Calculated properties

P21/c ZrO2 co-doped with 6.25% Sc on the cation sublattice and 3.12% Cl on the anion sublattice, zero pressure, one Zr30Sc2O62Cl2 SQS
functional: DFT (r2SCAN)
remark: not checked against measurements
mean electronic dielectric constant: 4.92

polar orthorhombic ZrO2 (space group Pca2_1) with 3.12% of the cations replaced by Si and 3.12% by Ce, zero pressure, one Zr30SiCeO64 SQS
functional: DFT (LDA)
remark: not checked against measurements
mean electronic dielectric constant: 5.53

Al-W co-doped m-HfO2 (P21/c), 6.25 cat% Al and 3.12 cat% W, zero pressure, one Hf29Al2WO64 SQS
functional: DFT (r2SCAN)
remark: not checked against measurements
mean electronic dielectric constant: 4.55

Y,Si-codoped polar orthorhombic (Pca2_1) ZrO2 with Y on 12.5% and Si on 6.25% of the cation sites and compensating vacancies on 3.12% of the O sites, zero pressure, one Zr26Y4Si2O62 SQS
functional: DFT (r2SCAN)
remark: not checked against measurements
mean electronic dielectric constant: 4.73

Sc/P co-doped tetragonal HfO2 (P42/nmc) with 3.12% Sc and 3.12% P on the cation sites, zero pressure, one Hf30ScPO64 SQS
functional: DFT (PBEsol)
remark: not checked against measurements; the tetragonal cell is distorted, and is tetragonal only on average; the cell is held, and may deform if free
mean electronic dielectric constant: 5.09

tetragonal (P42/nmc) Hf0.5Zr0.5O2 with Sc on 6.25% of the cation sites and H on 3.12% of the anion sites, stress-free, one quasi-random Hf15Zr15Sc2O62H2 cell
functional: DFT (PBEsol)
remark: not checked against measurements
mean electronic dielectric constant: 5.40

tetragonal P42/nmc Hf0.75Zr0.25O2 with Si substituting 3.12% of the cations, zero pressure, one Hf23Zr8SiO64 SQS
functional: DFT (r2SCAN)
remark: not checked against measurements; the tetragonal cell is distorted, and is tetragonal only on average
mean electronic dielectric constant: 4.73